DFT results

At the r²SCAN+rVV10 level, monoclinic (P21/c) ZrO2 with La on 12.5% of the cation sites and compensating vacancies on 3.12% of the O sites (clamped to the polar phase's (001) plane at +2% biaxial strain, in its own lowest orientation, one quasi-random Zr28La4O62 cell) shows a theoretical density of 5.845 g/cm3 and an effective polar phonon wavenumber of 320 1/cm.

At the r²SCAN+rVV10 level, Pca2₁ ZrO2 with Ba on 3.12% and Nb on 6.25% of the cation sites (stress-free, one quasi-random Zr29Nb2BaO64 cell) shows a theoretical density of 6.051 g/cm3 and an effective polar phonon wavenumber of 292 1/cm.

At the RPBE on rescaled r²SCAN cells level, amorphous Ta36Si14N50 (without spin) (remark: not checked against measurements; a learned potential made the glass) shows a mass density, ρ of 9.91 g/cm3.

At the DFT (PBEsol) level, antisite disorder in HfSi (Pnma) (long-range order parameter 0.75, where 1 is ordered and 0 random) (remark: the lattice partly rebuilt itself on relaxing; a cell changed shape, which a film might not allow) shows a calculated density of 9.89 g/cm3 and a volume dilatation referred to a perfect lattice of as many sites (uncertain by no less than 0.5 percentage points) of 4.0 %.

According to r²SCAN+rVV10, tetragonal (P42/nmc) HfO2 with Y on 12.5% of the cation sites, Ti on 6.25% of the cation sites and compensating vacancies on 3.12% of the O sites (stress-free, one quasi-random Hf26Y4Ti2O62 cell) (remark: the tetragonal cell is distorted, and is tetragonal only on average) has a theoretical density of 9.518 g/cm3 and an effective polar phonon wavenumber of 253 1/cm.

According to r²SCAN+rVV10, ZrO2 in the tetragonal P42/nmc structure with Ba replacing 3.12% of the cations, charge-balanced by vacancies on 1.56% of the O sites (clamped to the polar phase's (001) plane at +1% biaxial strain, in its own lowest orientation, one quasi-random Zr31BaO63 cell) (remark: the tetragonal cell is distorted, and is tetragonal only on average) has a theoretical density of 5.926 g/cm3 and an effective polar phonon wavenumber of 202 1/cm.

According to r²SCAN+rVV10, polar orthorhombic (Pca21) HfO2 with Ce on 25% of the cation sites (stress-free, one quasi-random Hf24Ce8O64 cell) has a theoretical density of 9.484 g/cm3 and an effective polar phonon wavenumber of 272 1/cm.

According to r²SCAN+rVV10, polar orthorhombic (Pca21) Hf0.5Zr0.5O2 with Sc on 6.25% of the cation sites and compensating vacancies on 1.56% of the O sites ((111) film at +1% biaxial strain, one quasi-random Hf15Zr15Sc2O63 cell) has a theoretical density of 7.876 g/cm3 and an effective polar phonon wavenumber of 297 1/cm.